Simulation summary

Q: What does r2SCAN+rVV10 give for a neutral B atom on Al's site in H-covered AlN(0001) (H on three top atoms in four, 1.00 nm² cell) (remark: this method missed its lab check)?
A: The E_seg from atomic layer 5 to a covered surface-layer site (negative if favourable) is -0.99 eV, the E_seg from atomic layer 5 to a 3-fold surface-layer site (negative if favourable) is -1.28 eV and the relative energy of the impurity in the third vs. the fifth atomic layer (negative if the third is more stable) is -0.20 eV.

Task: estimate the transition-state theory with Eckart tunneling on ωB97M-V//ωB97X-D3(BJ) result for the bimolecular gas-phase insertion step SiF2 + VOCl3 → VO(SiClF2)Cl2 (remark: this method missed its lab check on rates; may be far slower at low pressure).
Answer: base-10 logarithm of the limiting high-pressure rate constant k∞ in cm³ molecule⁻¹ s⁻¹ at 100 °C -16.0, base-10 logarithm of the limiting high-pressure rate constant k∞ in cm³ molecule⁻¹ s⁻¹ at 200 °C -15.6, base-10 logarithm of the limiting high-pressure rate constant k∞ in cm³ molecule⁻¹ s⁻¹ at 300 °C -15.3 and base-10 logarithm of the limiting high-pressure rate constant k∞ in cm³ molecule⁻¹ s⁻¹ at 400 °C -15.1

Task: estimate the PBEsol on r2SCAN geometries result for migration of the Zn interstitial in B2Ti (P6/mmm) (remark: not checked against measurements; may not be converged with the cell's size).
Answer: solution energy at the highest saddle point, relative to bulk Zn 10.66 eV

Q: What does RPBE give for Al diffusion along the Σ19 (331)[1-10] symmetric tilt grain boundary in fcc Cu (remark: the same calculation in r2SCAN missed its lab check)?
A: The solute segregation energy from the preferred site in bulk copper (negative for binding) is -0.06 eV.

Task: estimate the HSE06-D3(BJ)//r2SCAN+rVV10 result for the etch step (*O)2Si(OH)2 + H2O(g) + H2O(g) → (*O)Si(OH)3 + *OH + H2O(g) (H2O breaking the Si-O back bond, with a second H2O as the proton's relay; once the site has reacted with 1 H2O) on (101) α-cristobalite SiO2 bearing 4.9 NH2 groups per nm² (1.63 nm² cell) (remark: r2SCAN+rVV10 missed its lab check on barriers; a higher saddle may lie on the way; a lower path may exist; the surface is metastable, as it has a lower form).
Answer: barrier height ΔE‡ above the adsorbed pre-reaction complex 1.12 eV, transition state energy ETS referenced to the free reactants 0.05 eV and E(TS) − E(adsorbed products) 0.61 eV

Task: estimate the r2SCAN-D4//ωB97X-D3(BJ) result for the gas-phase oxygen transfer Pt(CH3)2(CO)2 + N2O → PtO(CH3)2(CO)2 + N2 (remark: the same calculation in ωB97M-V missed its lab check on activation energies; a far lower saddle may exist).
Answer: ΔH‡ (298 K, singlet path, vs. separated reactants) 218.9 kJ/mol

Task: estimate the r2SCAN+rVV10 result for a vacuum-separated Hf0.5Zr0.5O2 (-111) slab containing 3 cation layers and constructed from the monoclinic structure (space group P21/c) (Hf and Zr in alternate planes, with 4 × (O replaced by 2 F) on each face per 44 Å² cell) (remark: not checked against measurements).
Answer: average bond distance in metal layer 1 counting from the face with the higher vacuum energy 2.107 Å, average bond distance in metal layer 2 counting from the face with the higher vacuum energy 2.131 Å and average bond distance in metal layer 3 counting from the face with the higher vacuum energy 2.107 Å

Task: estimate the r2SCAN on HSE06 geometries result for Mn on B's site in BN (F-43m) (charge 0, spin 2, about D2d symmetry, nucleus: N with 4 B at 1.54 to 1.57 Å, 3.99 Å from the atom with the most spin, mean of 4 alike) (remark: the ground state is unsure; in a test radical the isotropic part was over 25% off the all-electron value).
Answer: a_iso(¹⁴N) 1.30 MHz and ¹⁴N anisotropic hyperfine constant b (A∥ = a + 2b) 0.21 MHz

Task: estimate the r2SCAN result for lateral Hf diffusion within the coincidence-lattice interface of Rh(111) on Ti-terminated TiN(111) (matched at 16:13 surface cells, rotated by 13.9°, TiN strained by -0.4% and -0.4%) (remark: this method missed its lab check; an idealized interface; metastable, as the host can rebuild around the defect).
Answer: energy of the Hf_Rh–V_Rh pair relative to the most stable Hf state there 1.25 eV

Task: estimate the harmonic transition-state theory on optB88-vdW//rev-vdW-DF2 result for the reaction CH3C(CH2)N* → CH3C(CH)N* + H* on Al/Cu-terminated θ-CuAl2(101) (remark: the same calculation in rev-vdW-DF2 missed its lab check on barriers; the surface itself rearranges).
Answer: lg(k_fwd/s⁻¹) at 200 °C 3.2, lg(k_fwd/s⁻¹) at 300 °C 4.9, lg(k_fwd/s⁻¹) at 400 °C 6.0 and log10 of the site-normalized backward rate constant in s⁻¹ at unit coverages, 300 °C 2.7

Q: What does r2SCAN-D4/SMD//B3LYP-D4 give for the cleavage of the Si–C bond in SiF3-C(SiH3)3 (model cluster for SiC or SiCO) by aqueous F⁻ (3 further explicit waters, etchant at 1 mol/L, associative path) (remark: this method missed its lab check)?
A: The Gibbs free energy of the reactant complex relative to the separated reactants at 25 °C is 35.0 kJ/mol, the relative free energy ΔG of the adduct IM1 at 25 °C (separated reactants taken as zero) is -17.9 kJ/mol, the Gibbs free energy change ΔG on going from the separated reactants to the second TS (Si–O bond formation) at 25 °C is -3.3 kJ/mol, the Gibbs free energy of the second intermediate (adduct) relative to the separated reactants at 25 °C is -10.9 kJ/mol, the free-energy change for forming the third intermediate (cleaved bond, new group at the reaction centre) from the separated reactants at 25 °C is 42.5 kJ/mol and the ΔG‡ of TS4 measured from the separated reactants at 25 °C (step with 3 H transfers) is 42.3 kJ/mol.

Task: estimate the r2SCAN+rVV10 result for a top Mg atom (originally bonded to 5 F) carrying 1 N2H4 on MgF2(110) (1.58 nm² cell).
Answer: q_Bader(Mg) 1.79 e, combined Bader charge of the ligands 0.05 e, displacement of the Mg atom away from the surface 0.06 Å, length of the shortest bond between Mg and a surface atom 1.96 Å and number of remaining Mg–surface bonds 5

Task: estimate the r2SCAN+rVV10 result for the removal of one surface atom as AgH(g) on initially bare Ag(111), after adsorbing 13.9 H per nm² (0.86 nm² cell) (remark: not checked against measurements; an upper bound).
Answer: ΔE_rem (minimum over sites found, any ligands supplied by the surface) 3.25 eV

Q: What does r2SCAN+rVV10 give for (Si, Sn):HfO2, antipolar orthorhombic Pbca, Si/(all cations) = 3.12%, Sn/(all cations) = 3.12% (stress-free, one quasi-random Hf30SiSnO64 cell)?
A: The effective coordination number of silicon is 4.7, the average bond length lav of Si is 1.771 Å, the effective coordination number of hafnium is 6.8, the average bond length lav of Hf is 2.132 Å, the effective coordination number of tin is 6.7 and the average bond length lav of Sn is 2.121 Å.

Q: What does RPBE give for an isolated V adatom on the bare TiN(100) surface (remark: the same calculation in r2SCAN+rVV10 missed its lab check on barriers; the program warned about an electronic state)?
A: The hopping barrier along the easiest diffusion direction is 0.398 eV.

Task: estimate the TASK on r2SCAN+rVV10 geometries result for 2H-phase MoS2 (P63/mmc) with 3.12% Ta-for-Mo substitution (dopant concentration 5.8×10²⁰ cm⁻³) (bulk layered crystal, periodic array of neutral dopants, at the undoped r2SCAN+rVV10 lattice, no spin-orbit coupling) (remark: the same calculation in HSE06 missed its lab check; the band edge that is followed isn't the host's outermost in this method).
Answer: calculated bandgap shift upon doping, measured between the host-like band edges -0.045 eV